reaction Rh(hfac)(CO)2* + O* → Rh(CO)2* + CF3C(O)2CHC(CF3)O* on Rh(100), hfac: hexafluoroacetylacetonate
functional: r2SCAN+rVV10//rev-vdW-DF2
remark: the same calculation in rev-vdW-DF2 missed its lab check; only an estimate, as no saddle converged
activation barrier from the separately adsorbed reactants: 1.37 eV

Ir(cod)(Cp)* + O* → Ir(cyclo[CH2CH2CHCHCH2CHCHCH])(Cp)* + OH* on Ir(100), cod: 1,5-cyclooctadiene
functional: optB88-vdW//rev-vdW-DF2
remark: the same calculation in rev-vdW-DF2 missed its lab check
activation barrier from the separately adsorbed reactants: 1.44 eV

aluminum-assisted abstraction MoO2I2* + Al* → MoO2I* + AlI* on Mo(110) precovered with 14.3 Al per nm², slab area 1.12 × 10⁻¹⁴ cm² per cell
functional: RPBE//rev-vdW-DF2
remark: it may split as it lands; only an estimate, as no saddle converged
activation barrier from the separately adsorbed reactants: 0.49 eV

reaction of adsorbed WOF4 with adsorbed Si(CH3)3 to form adsorbed WOF3 and SiF(CH3)3 on W(110)
functional: RPBE//rev-vdW-DF2
remark: the path may rise further; a lower minimum lies just before the saddle; only an estimate, as no saddle converged; further bonds break past the saddle
activation barrier from the separately adsorbed reactants: 1.44 eV

reaction Ru(C6H6)(chd)* + O* → Ru(C6H6)* + cyclo[CH(O)CH2CH2CHCHCH]* on Ru(10-15) precovered with 5.9 O per nm², 1.69 nm² cell, chd: 1,3-cyclohexadiene
functional: rev-vdW-DF2
remark: this method missed its lab check on clean surfaces' barriers; the layer rearranges into a higher form than its reference, and a lower one may exist; an adsorbate's ring lies on the surface, and has nearly left its metal; the barrier may be far too high, as the path may not begin at the reactant's lowest pose; the search may have missed a lower arrangement of the layer; the barrier may be too low, as DFT didn't follow the whole path; a lower path may have been missed; DFT didn't follow the whole path
activation barrier from the separately adsorbed reactants: 1.92 eV

reaction Zr(CH3)* + H* → Zr* + CH4* on Al-terminated D023-ZrAl3(110)
functional: r2SCAN+rVV10//rev-vdW-DF2
remark: the same calculation in rev-vdW-DF2 missed its lab check; the saddle is only one stage's, and another may be higher; a lower minimum lies just before the saddle; DFT didn't follow the whole path
activation barrier from the separately adsorbed reactants: 0.51 eV

the reaction Ni(CH2CHCH2)2* + H* → Ni(CH2CHCH2)* + CH3CHCH2* on Al-terminated Ni2Al3(10-11)
functional: optB88-vdW//rev-vdW-DF2
remark: the same calculation in rev-vdW-DF2 missed its lab check; a lower path, on which other bonds change too, may exist; an earlier saddle may be higher
activation barrier from the separately adsorbed reactants: 1.42 eV